With PBEsol ΔSCF on r2SCAN+rVV10 geometries, we obtain for an O atom (in AlClHO; bonded to H and Al; accepting an H bond from O) of the adsorbed product of the step O-AlMeCl* + H2O → O-AlCl(OH)* + CH4 (earlier: AlMe2Cl monomer binds at O-H and loses Me as CH4) on (0001) face of hexagonal-phase La2O3 after hydroxylation, with OH at an areal density of 10.0 nm⁻² (areal coverage of 0.83 per square nanometer) (remark: not checked against measurements; one of several forms of this termination; the surface is metastable, as it has a lower form; the product may have lower forms; a little less sure, as it converged slowly) an O 1s BE shift from O with 2 bonded H neighbors in H2O vapor of -4.29 eV.